DFT results

According to PBEsol, ScMgNiGa2Al10 (P4mm) has a shear modulus of 53 GPa and a Young's modulus of 131 GPa.
According to r2SCAN+rVV10, Hg2In4O2SeS4Cl2 (Pm) has a shear modulus of 15 GPa and a Young's modulus of 41 GPa.
At the r2SCAN level, CsPdTe (Pnma) shows a shear modulus of 9 GPa and a Young's modulus of 23 GPa.
At the r2SCAN+U level, CuZn4O5 (I-4) shows a shear modulus of 34 GPa and a Young's modulus of 93 GPa.